DFT results

Y3Sb2Se (#71) by PET-OMAD-S (machine-learned potential) -> min. optical phonon freq. at Γ (imag. as negative) 47.65 cm⁻¹
TiSSe4O12 (#2) by MACE-MPA-0 (machine-learned potential) -> formation energy per atom -1.15 eV per atom
VKCs2I6 (#225) by r²SCAN -> ρ_calc 4.080 g/cm³, average nearest-neighbor distance ⟨d_NN⟩ 3.142 Å, a-axis lattice constant 12.21 Å, mean distance between the I site and its first-shell neighbors 2.778 Å
InAl3BSb5 (R3m) by HSE (remark: doubtful: it includes the strain energy of another functional's geometry) -> formation energy per atom 0.00 eV per atom